DFT results

diamond cubic Si in Fd-3m, S on Si's site next to Zn on Si's site, charge +1, spin 1/2, about Cs symmetry, nucleus: Si with 3 Si at 2.32 to 2.36 Å and 1 Zn at 2.41 Å, with the most spin, mean of 2 alike
functional: PBEsol on HSE06 geometries
remark: probably depends on the cell's size; the isotropic part lacks core polarization
isotropic ²⁹Si hyperfine coupling a: -33.4 MHz
axial ²⁹Si hyperfine coupling b (A∥ = a + 2b): -12.2 MHz

4H-SiC, Ca(Si), 4H polytype, charge 0, spin 1, on the quasi-cubic site of Si, about Cs symmetry, nucleus: Si with 4 C at 1.85 to 1.88 Å, 1.85 Å from the atom with the most spin, mean of 2 alike
functional: DD-PBE0 on HSE06 geometries
remark: the isotropic part lacks core polarization
isotropic ²⁹Si hyperfine coupling a: 11.9 MHz
axial ²⁹Si hyperfine coupling b (A∥ = a + 2b): -0.11 MHz